Simulation summary

According to PET-OMAD-S (machine-learned potential), rutile WO2 [P42/mnm] (-2.4% biaxial strain in the (001) plane) has an E_strained − E_unstrained of 22.96 meV/atom and an average in-plane stress (σ_xx + σ_yy)/2 (tensile > 0) of -13.88 GPa.

At the MS2 level, cubic O3SrTi (+2.4% (110) biaxial strain, out-of-plane dimension fixed) shows an E_strained − E_unstrained of 16.93 meV/atom and an average in-plane stress (σ_xx + σ_yy)/2 (tensile > 0) of 9.524 GPa.

According to SevenNet-0 (machine-learned potential), CsW2O6 [Fd-3m] (+1% biaxial strain in the (001) plane) has an E_strained − E_unstrained of 1.880 meV/atom and an average in-plane stress (σ_xx + σ_yy)/2 (tensile > 0) of 1.846 GPa.

At the Stillinger-Weber (force field) level, Zn7S4Se3 [R3m] (+1.5% biaxial strain in the (0001) plane, other dimensions held) shows an E_strained − E_unstrained of 5.375 meV/atom and an average in-plane stress (σ_xx + σ_yy)/2 (tensile > 0) of 2.646 GPa.

At the PBE level, ordered NbAs0.125P0.875 [C2] ((001) plane strained biaxially by +1.5%) shows an E_strained − E_unstrained of 8.705 meV/atom and an average in-plane stress (σ_xx + σ_yy)/2 (tensile > 0) of 5.809 GPa.

According to PET-OMat-S (machine-learned potential), an ultrathin sheet of Mo3S6Se2Ti (strained +2% along both in-plane axes) has an E_strained − E_unstrained of 9.107 meV/atom and a mean normal membrane stress (tension positive) of 2.342 N/m.

According to MACE-MPA-0 (machine-learned potential), ordered Sn0.5Si0.5O2 [C2] (uniaxial strain ∥ [010]: +1.5%, transverse dimensions constant) has an E_strained − E_unstrained of 0.873 meV/atom and a stress along the uniaxial loading direction (positive for tension) of 1.025 GPa.

At the GFN1-xTB (tight binding) level, ordered Sn0.25Ge0.75 [R3m] ([0001]–[1-100] shear strain: +3%) shows an E_strained − E_unstrained of 1.881 meV/atom and a shearing stress of 0.729 GPa.

According to PET-MAD-S 1.6 (machine-learned potential), Hf3TiVN5 [Imm2] (+2% uniaxial strain along [010]) has an E_strained − E_unstrained of 6.206 meV/atom and a stress along the uniaxial loading direction (positive for tension) of 9.163 GPa.

At the Stillinger-Weber (force field) level, ordered Hg0.5Zn0.5S [P3m1] (+1.6% (0001) biaxial strain, out-of-plane dimension fixed) shows an E_strained − E_unstrained of 6.859 meV/atom and an average in-plane stress (σ_xx + σ_yy)/2 (tensile > 0) of 2.989 GPa.

At the PET-MAD-S 1.6 (machine-learned potential) level, AuCs2F4 [I4/mmm] ((001) plane strained biaxially by +2.4%) shows an E_strained − E_unstrained of 4.430 meV/atom and an average in-plane stress (σ_xx + σ_yy)/2 (tensile > 0) of 1.268 GPa.

According to PET-MAD-S 1.6+D3(BJ) (machine-learned potential), ordered W0.5Mo0.5SSe [P3m1] ((0001) plane strained biaxially by -4.5%) has an E_strained − E_unstrained of 63.92 meV/atom and an average in-plane stress (σ_xx + σ_yy)/2 (tensile > 0) of -12.41 GPa.

According to SevenNet-0 (machine-learned potential), TaNb2C3 [Immm] (+1.5% biaxial strain in the (001) plane) has an E_strained − E_unstrained of 7.352 meV/atom and an average in-plane stress (σ_xx + σ_yy)/2 (tensile > 0) of 6.819 GPa.

According to PBE+D4, InSb ((111) plane strained biaxially by +2%) has an E_strained − E_unstrained of 7.103 meV/atom and an average in-plane stress (σ_xx + σ_yy)/2 (tensile > 0) of 1.597 GPa.

According to CHGNet 0.3.0 (machine-learned potential), GeSi2O6 [C2] (-4.5% biaxial strain in the (001) plane, other dimensions held) has an E_strained − E_unstrained of 12.85 meV/atom and an average in-plane stress (σ_xx + σ_yy)/2 (tensile > 0) of -3.364 GPa.

According to PET-MAD-S 1.6+D3(BJ) (machine-learned potential), Sb2SSeTe [R3m] (-2.25% biaxial strain in the (0001) plane) has an E_strained − E_unstrained of 6.914 meV/atom and an average in-plane stress (σ_xx + σ_yy)/2 (tensile > 0) of -1.789 GPa.

At the PBEsol level, MoSi6W2 [C222] ((010) plane strained biaxially by -1%) shows an E_strained − E_unstrained of 4.565 meV/atom and an average in-plane stress (σ_xx + σ_yy)/2 (tensile > 0) of -5.483 GPa.

According to WC, CoMn [P4/mmm] ((110) plane strained biaxially by -2%) (remark: doubtful: it includes the strain energy of another functional's geometry) has an E_strained − E_unstrained of 14.84 meV/atom.

According to PET-OMat-S (machine-learned potential), NbO3Sr [P4/mbm] (uniaxial strain ∥ [001]: +1.6%, transverse dimensions constant) has an E_strained − E_unstrained of 3.250 meV/atom and a stress along the uniaxial loading direction (positive for tension) of 4.717 GPa.

At the r²SCAN level, CoNi3Ge2Si2 [Pmm2] (-1.2% uniaxial strain along [010]) (remark: doubtful: the k-mesh, or the interpolation on it, may be too coarse) shows an E_strained − E_unstrained of 0.143 meV/atom.

At the PET-OMat-S (machine-learned potential) level, AsTi [Fm-3m] (-4.5% (001) biaxial strain, out-of-plane dimension fixed) shows an E_strained − E_unstrained of 78.55 meV/atom and an average in-plane stress (σ_xx + σ_yy)/2 (tensile > 0) of -18.07 GPa.

According to PBE, hexagonal Cl3La (-2.4% (0001) biaxial strain, out-of-plane dimension fixed) has an E_strained − E_unstrained of 7.313 meV/atom and an average in-plane stress (σ_xx + σ_yy)/2 (tensile > 0) of -1.692 GPa.

At the PBE level, N4Si2Zr [Pm] (-1.2% axial strain in the [010] direction) shows an E_strained − E_unstrained of 1.768 meV/atom and a stress along the uniaxial loading direction (positive for tension) of -3.850 GPa.

At the PET-OMat-S (machine-learned potential) level, AlGaInO6Y [R3] ((0001) plane strained biaxially by +1%) shows an E_strained − E_unstrained of 2.731 meV/atom and an average in-plane stress (σ_xx + σ_yy)/2 (tensile > 0) of 3.870 GPa.